First-principles data

With r²SCAN on HSE06 geometries, we obtain for the Si vacancy in tetragonal hafnium silicate (HfSiO4) (I41/amd) (charge -1, spin 1/2, about C1 symmetry, nucleus: Hf with 8 O at 1.97 to 2.40 Å, 3.2 Å from the atom with the most spin) a local spin population from Voronoi analysis of -0.002 electrons.
With DFT (r2SCAN), we obtain for hydrogen interstitial defect in amorphous In-Ga-Zn oxide of metal composition In:Ga:Zn = 2:1:3 (162-atom cell, configuration 4) (remark: a learned potential made the glass; not checked against measurements; the RPA puts such levels lower in energy) a depth of the (+1/-1) level below the conduction band edge with each charge state at its most stable site and only the hydride counted at -1 of -1.20 eV.
With CCSD(T)//ωB97X-D3(BJ), we obtain for the gas-phase dissociative electron attachment e⁻ + SiMe3(iPr) → SiMe3 + iPr⁻ (remark: not checked against measurements) a 0 K thermochemical limit for the reaction of 3.88 eV.
With DFT (r2SCAN), we obtain for a Zn atom (bonded to 4 O at 1.93 to 2.13 Å) in a-InGaZnO4 obtained at a quenching rate of 3 K ps⁻¹ (non-defective cell, melt-quench realization 1) (remark: such values missed their lab check; a learned potential made the glass) a ⁶⁷Zn quadrupolar coupling constant C_Q of 27.5 MHz and an asymmetry parameter η of the electric field gradient tensor of 0.87.
With ωB97X-D3(BJ), we obtain for the gas-phase reaction CoCp(CO)2 + Si(CH3)(OSiH3)3 → Co(CH3)(CO)2 + Si(OSiH3)3(cyclo[CHCHCHCHCH]) (second reactant: a molecular model of a methyl; surface modeled: a low-k organosilicate) a r(Co–C) for the bond formed in the first product of 1.99 Å, a BO_Mayer(Co–C) of the new bond in product 1 of 0.93, a Hirshfeld atomic charge of cobalt in product 1 of 0.18 e, a r(Si–C) for the bond formed in the second product of 1.87 Å, a Mayer bond order of the new Si-C bond in the second product of 0.98 and a Si Hirshfeld charge (reaction site, product 2) of 0.56 e.
Calculations on an O atom (neighbours Ga at 1.93 Å (which has 5 O), In at 2.04 Å (5 O), In at 2.05 Å (5 O); 2.11 Å from the defect) at an O vacancy (charge +1; the missing O was bonded to 3 In; nearest metals In at 2.0 Å, In at 2.1 Å, In at 2.5 Å, Ga at 3.4 Å and In at 3.4 Å) in a-InGaO (In:Ga = 1:1) with DFT (r2SCAN) (remark: a learned potential made the glass; this form is never the stable one in HSE06) yield a s-channel spin population in the atom's projector augmented-wave sphere of 0.005 electrons and a p-projected spin density integrated over the atomic PAW sphere of 0.041 electrons.
With r²SCAN-D4//ωB97X-D3(BJ), we obtain for vapor-phase Mg(NH2)2 splitting into neutral Mg(NH2) and NH2 fragments (remark: not checked against measurements) a dissociation energy at 0 K of 3.34 eV.
With DFT (r2SCAN), we obtain for an In atom (bonded to 5 O at 2.06 to 2.34 Å) in In2O3 with an amorphous structure (non-defective cell, melt-quench realization 4) (remark: such values missed their lab check, which had only other elements; a learned potential made the glass) a ¹¹⁵In NMR quadrupolar coupling parameter C_Q of -194 MHz and an asymmetry parameter η of the electric field gradient tensor of 0.56.
With RPBE on rescaled r²SCAN geometries, we obtain for the substitutional Ti-Ti pair on Al sites in cubic nickel monoaluminide (NiAl) (Pm-3m) (CsCl-type, supercell with 108 lattice sites, 2.95 Å apart after relaxation, sites 2.86 Å apart in the perfect lattice, 4 host neighbours in common) (remark: not checked against measurements) a pair binding energy (positive when binding is favorable) of -0.183 eV.
Calculations on C at the O position neighboring Sr at the Hf position in monoclinic HZO (HfZrO4) (Pc) (polar orthorhombic phase, Hf and Zr in alternate (001) planes, charge +4, at a 3-fold site of O, C1 symmetry, local vibrational mode: the 3rd highest of 5, mostly of atoms other than the defect's C) with RPBE at r²SCAN's lattice (remark: its lab check passed, but had no case like this; the structure changed as it relaxed) yield a harmonic wavenumber ν̃ of 1089 1/cm.
Calculations on the pre-reaction complex of the gas-phase protolysis MoCl4 + (CH3)3CNH2 → Mo((CH3)3CNH)Cl3 + HCl (spin multiplicity 3) with ωB97X-D3(BJ) yield a S_rel (298 K, 1 bar, separated reactants as zero) of -168.9 J/(mol K), a total Hirshfeld charge of the reactant 1 fragment of -0.20 e and a net spin population on the first reactant fragment of 1.96.
Calculations on a surface O atom (bonded to H, and to C of the adsorbate; accepting an H bond from O, donating an H bond to O; 1.0 Å above the adsorbate-free surface's top heavy atom) beside reacted HCHO (turned into CH3O2 (with OH from the slab, on Si)) on hydroxylated α-cristobalite SiO2(101) (single silanols, 4.9 OH/nm²) (at a coverage of 0.61/nm²) with PBEsol ΔSCF on r²SCAN+rVV10 geometries (remark: its lab check passed, but had no case like this; other products may be lower) yield an O 1s BE (vs. E_vac of the adsorbate-free surface, one-point calibration to experiment) of 538.73 eV and an O 1s CLS relative to the substrate component of 0.79 eV.